Task: estimate the ωB97X-D3(BJ) result for the gas-phase protolysis Cu(P(CH3)3)(acac) + CH3OH → Cu(P(CH3)3)(CH3O) + Hacac (Hacac: acetylacetone (enol), acac: acetylacetonate).
Answer: Δ<sub>r</sub>S(298 K, 1 bar) 23.5 J/(mol K) and ΔZPE_rxn 0.6 kJ/mol

Q: What does r²SCAN+rVV10 give for a cluster of 2 Co atoms on a MoTe<sub>2</sub> monolayer (lowest-lying isomer found, unreacted with the support) (remark: this method missed its lab check; an atom lies within the surface; includes the cost of raising sunken adatoms to the surface; a much lower form may have been missed; rests on an intact structure that is metastable against reacting with the surface; the flat form isn't level)?
A: The energy gain per atom on clustering of isolated adatoms (positive if clustering is favourable) is -0.39 eV and the ΔE for detaching one adatom to infinite separation on the surface is -0.79 eV.